Task: estimate the r2SCAN+rVV10 result for TiRu(100) deposited on ferroelectric orthorhombic HfO2(100).
Answer: shortest nearest-neighbor distance across the interface 1.88 Å and interfacial dipole shift -0.48 eV

Task: estimate the r2SCAN+rVV10 result for YAg(111) deposited on CaMg2Sb2(10-11).
Answer: shortest nearest-neighbor distance across the interface 2.64 Å and interfacial dipole shift 0.25 eV

Task: estimate the r2SCAN+rVV10 result for ErMg(100) deposited on AlGaN2(100) [wurtzite (11-20)].
Answer: shortest nearest-neighbor distance across the interface 2.13 Å and interfacial dipole shift -1.48 eV

Q: What does r2SCAN+rVV10 give for Pm(0001) deposited on InSe(0001) (P63/mmc)?
A: The shortest nearest-neighbor distance across the interface is 2.74 Å and the interfacial dipole shift is -1.68 eV.

Task: estimate the r2SCAN+rVV10 result for LaSb(100) deposited on TeO2(101).
Answer: shortest nearest-neighbor distance across the interface 2.42 Å and interfacial dipole shift -0.09 eV

Task: estimate the r2SCAN+rVV10 result for Pbcn Mo2C(101) on R-3m Sb2Te2Se(0001).
Answer: shortest nearest-neighbor distance across the interface 2.70 Å and interfacial dipole shift -0.67 eV

Task: estimate the r2SCAN+rVV10 result for HfSi(001) deposited on SiO2(100) (P41212).
Answer: shortest nearest-neighbor distance across the interface 1.93 Å

Task: estimate the r2SCAN+rVV10 result for TaO2(110) deposited on cubic LaAlO3(110).
Answer: shortest nearest-neighbor distance across the interface 1.82 Å and interfacial dipole shift 0.16 eV

Q: What does r2SCAN+rVV10 give for Fm-3m GeTe(100) on 6H SiC(10-10)?
A: The shortest nearest-neighbor distance across the interface is 2.05 Å.

Q: What does r2SCAN+rVV10 give for TaB2(0001) deposited on Sr3P2O8(0001)?
A: The shortest nearest-neighbor distance across the interface is 3.26 Å and the interfacial dipole shift is 1.80 eV.

Task: estimate the r2SCAN+rVV10 result for PrMg(110) deposited on HfSiO4(101).
Answer: shortest nearest-neighbor distance across the interface 1.93 Å and interfacial dipole shift 1.01 eV

Task: estimate the r2SCAN+rVV10 result for P63/mmc PdTe(0001) on Fm-3m Mg2Sn(111).
Answer: shortest nearest-neighbor distance across the interface 2.48 Å and interfacial dipole shift 1.72 eV

Task: estimate the r2SCAN+rVV10 result for MoGe2(001) deposited on HgCdTe2(100) [zincblende (110)].
Answer: shortest nearest-neighbor distance across the interface 2.68 Å and interfacial dipole shift -0.14 eV

Task: estimate the r2SCAN+rVV10 result for Ir(111) deposited on Sr3SiO(100).
Answer: shortest nearest-neighbor distance across the interface 2.38 Å and interfacial dipole shift 3.50 eV

Q: What does r2SCAN+rVV10 give for ScAs(100) deposited on K3P(10-11)?
A: The shortest nearest-neighbor distance across the interface is 3.29 Å and the interfacial dipole shift is 2.42 eV.

Task: estimate the r2SCAN+rVV10 result for CoSn(10-10) deposited on ZrS2(0001).
Answer: shortest nearest-neighbor distance across the interface 2.17 Å and interfacial dipole shift -0.98 eV